1. NaGaSe2 (R-3m, #166): PET-OMAD-S (machine-learned potential) (remark: without LO-TO splitting) highest Γ-point phonon frequency 236 cm⁻¹
2. BaPdSnSi2 (I4mm): rev-vdW-DF2 calculated band gap Eg 0.00 eV
3. MoPd4 (R-3m, #166), (0001)-plane biaxial strain: +0.75%: r²SCAN atomic volume 15.1 Å3/atom
4. Fr2Rb4IBr5 (C2/m, #12): r²SCAN+SOC (remark: doubtful: it includes the strain energy of another functional's geometry) ΔHf -2.02 eV/atom
5. SiC (carborundum) (P42/mnm, #136), (001)-plane biaxial strain: +1.6%: SCAN strain energy per atom 8.017 meV per atom, direction-averaged in-plane stress σip (positive for tension) 7.635 GPa
6. BaAu2SiS3Se (P1, #1): GGA-PBEsol lowest optical phonon frequency at Γ (imaginary shown as negative) 33.61 cm⁻¹
7. Ag2AlBSe4 (I-4, #82): r²SCAN+D3(BJ) (remark: doubtful: it includes the strain energy of another functional's geometry) ΔE_mix vs. I-42d AgAlSe2 and I-42d AgBSe2 9.681 meV per atom
8. Pd3HfSe5 (R3, #146): optB86b-vdW density of states N(E) averaged over approximately EF ± 0.2 eV 0.268 states/eV per atom
9. θ-aluminum(III) oxide (C2/m, #12), at 6 GPa: r²SCAN largest O–ligand distance in the first coordination shell 1.975 Å, volume change -2.735 %
10. TlPS2TeSe (P1, #1): GGA-PBEsol (remark: doubtful) electron effective mass 0.14 mₑ
11. AgGaSe2O8 (C2/m, #12), (001)-plane biaxial strain: -2%: MACE-MPA-0 (machine-learned potential) atomic volume 14.7 Å3/atom
12. InAl3BP5 (R3m, #160): PET-OMat-S (machine-learned potential) atomic volume 20.1 Å3/atom